{"compound": "CuBaB2O5", "space_group": "#5", "method": "HSEsol", "net spin moment [μB/atom]": 0.11}
{"compound": "Al3Sc2Y3O12 garnet", "system": "on the r2SCAN structure", "measured": "band gap = 6.0 eV (garnet, 298 K)", "method": "r2SCANh", "calculated minimum direct band gap [eV]": 5.86}
{"compound": "NbCo3", "space_group": "P63mc", "method": "r2SCAN+rVV10", "lattice parameter along the a axis [Å]": 4.703, "cell length c [Å]": 15.560}
{"compound": "c-BAs", "measured": "zone-centre LO phonon = 714 cm⁻¹ (zinc blende, Raman scattering), zone-centre TO phonon = 704 cm⁻¹ (zincblende, 11B-dominated mode in natural-isotope BAs, no LO-TO splitting observed, Raman spectroscopy)", "method": "r2SCAN, harmonic", "highest phonon frequency as q → 0 including the nonanalytic term [cm-1]": 699, "transverse optical phonon frequency at the Γ point [cm-1]": 697}
{"compound": "TbFeO3", "space_group": "Pnma", "measured": "ordered moment = 4.8 μB (for Fe, 1.5 K, neutron diffraction)", "method": "HSE06", "remark": "4f moments left out", "Fe spin moment [Bohr magnetons]": 3.98}
{"compound": "Dy2Ba3P4S16", "space_group": "#60", "method": "HSE06", "remark": "4f levels left out", "calculated E_gap [eV]": 3.45}
{"compound": "skutterudite Ru4EuSb12", "measured": "a = 9.282 Å (filled skutterudite)", "method": "PBE+D3", "lattice parameter along the a axis [Å]": 9.283}
{"compound": "B1 FeO", "measured": "formation enthalpy = -272 kJ/mol (wüstite, 298.15 K, actual composition about Fe0.95O)", "method": "rev-vdW-DF2", "enthalpy of formation [eV per atom]": -1.01}